Simulation summary

According to OFR2, Ta5V2 (space group R-3m) has a DOS within ~0.2 eV of E_F of 1.472 states/eV per atom. According to DFT-PBEsol, WMo (space group Cmm2) (+3% biaxial strain in the (001) plane) has a DOS within ~0.2 eV of E_F of 0.567 states/eV per atom, an E_strain of 38.21 meV atom⁻¹ and an average in-plane stress (σ_xx + σ_yy)/2 (tensile > 0) of 12.85 GPa. At the DFT-PBEsol level, cubic AgV3 (space group Pm-3m, cubic) shows a DOS within ~0.2 eV of E_F of 1.639 states/eV per atom and a mean Fermi velocity ⟨v_F⟩ of 2.418 10⁵ m/s. According to DFT (LDA), tetragonal S2V (space group P4_2/mnm, tetragonal) has a DOS within ~0.2 eV of E_F of 0.774 states/eV per atom. At the AM05 level, CrB-type BNb shows a DOS within ~0.2 eV of E_F of 0.245 states/eV per atom and a mean Fermi velocity ⟨v_F⟩ of 5.878 10⁵ m/s. According to TASK, cubic CaSe3Ti (space group Pm-3m, cubic) has a DOS within ~0.2 eV of E_F of 0.259 states/eV per atom. At the DFT-r2SCAN level, orthorhombic CoCr (space group Pnma, orthorhombic) (P = 10 GPa) shows a DOS within ~0.2 eV of E_F of 1.088 states/eV per atom. According to DFT-r2SCAN, D019 Co3Mo (+1% (0001) biaxial strain) has a DOS within ~0.2 eV of E_F of 0.699 states/eV per atom, a spin polarization P close to the Fermi level of 21.74 % and a largest local magnetic moment (spin contribution) of 0.833 Bohr magnetons. At the DFT (LDA) level, cubic CoMo4Nb (space group F-43m, cubic) (remark: not the ground state) shows a DOS within ~0.2 eV of E_F of 1.607 states/eV per atom, a spin polarization P close to the Fermi level of -17.44 % and a largest local magnetic moment (spin contribution) of 1.161 Bohr magnetons. At the optB88-vdW level, orthorhombic Ag2V (space group Immm, orthorhombic) (remark: not the ground state; doubtful) shows a DOS within ~0.2 eV of E_F of 1.160 states/eV per atom and a mean Fermi velocity ⟨v_F⟩ of 2.011 10⁵ m/s. According to rMS-RPBEl, tetragonal Hf8NiPd (space group P4/mmm, tetragonal) has a DOS within ~0.2 eV of E_F of 0.981 states/eV per atom. At the DFT (LDA) level, trigonal As2Ga4NP (space group P3m1, trigonal) (P = 2 GPa) shows a DOS within ~0.2 eV of E_F of 0.073 states/eV per atom.